Formula & Space group & System & Theory & Result \\
\hline
HgZnSeS & R3m & - & HSE06+D3 & ΔE$_f$ -0.55 eV atom⁻¹ \\
Tm$_6$Ni$_2$Sn & Immm, no. 71 & - & r²SCAN & volume per atom 23.9 Å³/atom \\
LaYO2(O2) & Cm & - & phonons at Γ and the response to a field (r2SCAN) & static permittivity entered in the AMSET transport calculation 14.3; ħω_po 62 meV \\
CuIn5Se4S4 & P-42m & - & r2SCAN+rVV10 & largest longitudinal-mode acousto-optic figure of merit 18.99 10⁻¹⁵ s³/kg; highest value of the Brillouin figure n⁷p²/(ρv) 520 10⁻⁹ m² s/kg; pressure coefficient of the mean refractive index 12.18 10⁻³ per GPa; stress-optical constant C$_{max}$ 29.88 per TPa \\
YAgSb & F$\bar{4}$3m, no. 216 & (210) surface plane & r2SCAN+rVV10 & work function φ 3.91 eV \\
CaGa$_4$O$_7$ & C2/c, no. 15 & - & strained cells' levels (r2SCAN, without spin-orbit coupling) & CBM deformation potential E$_{def}$ 3.2 eV \\
Ho$_3$Mg$_8$ & R$\bar{3}$m, no. 166 & - & r2SCAN+rVV10 & shear modulus 29 GPa; Young's modulus 71 GPa \\
Li$_3$ScAs$_2$ & P$\bar{3}$m1, no. 164 & start: PBEsol & G0W0@PBEsol & inelastic lifetime τ of 2 eV electrons from PBEsol-based G0W0 10.2 fs; electron inelastic mean free path at 2 eV (G0W0 on top of PBEsol) 2.06 nm; inelastic lifetime τ of 2 eV holes from PBEsol-based G0W0 13.9 fs; hot-hole inelastic scattering length at 2 eV by G0W0 starting from PBEsol 5.9 nm; electron inelastic mean free path at 5 eV (G0W0 on top of PBEsol) 1.2 nm \\